Task: estimate the GGA-PBE result for a sheet of Cd4IBr5Cl2 (remark: doubtful: the cell and its end members may not have kept one structure).
Answer: ΔE_mix vs. isostructural 2D Cd2I3Cl and 2D Cd2Br3Cl 0.494 meV atom⁻¹